* α-quartz SiO2 (P3_221, #154), +2% biaxial strain in the (0001) plane, other dimensions held: non-SCC DFTB (tight binding) lowest optical phonon at the zone centre (negative if imaginary) 96.38 cm⁻¹
* CsAgP2S6 (Imm2, #44): PET-OMat-S+D3(BJ) (machine-learned potential) (remark: doubtful: it relaxed to a cell whose proportions differ from the given one's by over 8%) lowest optical phonon at the zone centre (negative if imaginary) -42.62 cm⁻¹
* half-Heusler HfPtGe (F-43m, #216): rSCAN lowest optical phonon at the zone centre (negative if imaginary) 171.9 cm⁻¹
* Ga3AlAs4 (Cm, #8), -1% biaxial strain in the (001) plane: DFT (PBEsol) lowest optical phonon at the zone centre (negative if imaginary) 57.28 cm⁻¹
* TiF2Br2 (Cmmm, #65), +1.6% biaxial strain in the (010) plane, other dimensions held: MACE-MPA-0+D3(BJ) (machine-learned potential) lowest optical phonon at the zone centre (negative if imaginary) -29.08 cm⁻¹
* cubic perovskite CsCaCl3, -3% biaxial strain in the (110) plane: PET-MAD-S 1.6+D3(BJ) (machine-learned potential) lowest optical phonon at the zone centre (negative if imaginary) 48.78 cm⁻¹
* Cu2SnO4 (Fd-3m, #227): DFT (PBE) lowest optical phonon at the zone centre (negative if imaginary) 67.79 cm⁻¹
* Be3ZnO4 (Amm2, #38), +1.5% uniaxial strain along [010]: DFT (PBE) lowest optical phonon at the zone centre (negative if imaginary) 115.6 cm⁻¹
* BiBPAs (R3m, #160): PET-OMAD-S (machine-learned potential) lowest optical phonon at the zone centre (negative if imaginary) 56.12 cm⁻¹
* Sn2GeSiO8 (P2/m), -3% biaxial strain in the (001) plane: DFT (PBEsol) lowest optical phonon at the zone centre (negative if imaginary) 126.3 cm⁻¹, mean electronic relative permittivity 4.223, long-wavelength refractive index (mean over directions) 2.055
* zinc-blende GaAs (F-43m), +1.6% uniaxial strain along [110]: rSCAN lowest optical phonon at the zone centre (negative if imaginary) 265.9 cm⁻¹
* Zr3C (R-3c, #167): DFT (PBEsol) lowest optical phonon at the zone centre (negative if imaginary) 92.53 cm⁻¹
* InAlAsSb (Pmm2, #25), +0.75% biaxial strain in the (100) plane: DFT (PBE) lowest optical phonon at the zone centre (negative if imaginary) 57.16 cm⁻¹
* Hf3PtSi4 (Pm): PET-OMat-S (machine-learned potential) lowest optical phonon at the zone centre (negative if imaginary) 67.96 cm⁻¹
* scheelite-type ZrSiO4: DFT (PBEsol) lowest optical phonon at the zone centre (negative if imaginary) 197.8 cm⁻¹, mean electronic relative permittivity 4.591, long-wavelength refractive index (mean over directions) 2.143, birefringence (extraordinary less ordinary index) -0.013; vs expt.: ZrSiO4 (zircon, I41/amd): electronic permittivity 3.84 (at optical frequencies, approximate), refractive index 1.923 (at 589.3 nm, 293 K), size of the birefringence 0.055 (at 589 nm)
* Na6GeSe (P-6m2): MACE-MPA-0 (machine-learned potential) lowest optical phonon at the zone centre (negative if imaginary) 48.71 cm⁻¹
* rutile TiO2 (P4_2/mnm, #136), +1.2% biaxial strain in the (001) plane: DFT (PBEsol) (remark: doubtful) lowest optical phonon at the zone centre (negative if imaginary) 26.98 cm⁻¹
* HfVS4 (P-4m2, #115): MACE-MPA-0 (machine-learned potential) (remark: doubtful) lowest optical phonon at the zone centre (negative if imaginary) 58.08 cm⁻¹
* AgAlS2 (P3m1): DFT (r2SCAN) lowest optical phonon at the zone centre (negative if imaginary) 34.42 cm⁻¹, mean electronic relative permittivity 6.810, long-wavelength refractive index (mean over directions) 2.610; vs expt.: AgAlS2 (chalcopyrite, I-42d): refractive index 2.3
* WRuAl3 (I4mm, #107): PET-OMat-S (machine-learned potential) lowest optical phonon at the zone centre (negative if imaginary) 124.2 cm⁻¹
* Sb2Se2Te (R-3m, #166), +1% biaxial strain in the (0001) plane: PBE+D3(BJ) lowest optical phonon at the zone centre (negative if imaginary) 57.84 cm⁻¹
* 2H-WTe2: r²SCAN+rVV10 lowest optical phonon at the zone centre (negative if imaginary) 21.34 cm⁻¹
* Ta2MoOs (Fm-3m, #225), +1.5% biaxial strain in the (001) plane: SevenNet-l3i5 (machine-learned potential) lowest optical phonon at the zone centre (negative if imaginary) 103.0 cm⁻¹
* anti-CdCl2-type Cs2O: DFT (r2SCAN) lowest optical phonon at the zone centre (negative if imaginary) 52.08 cm⁻¹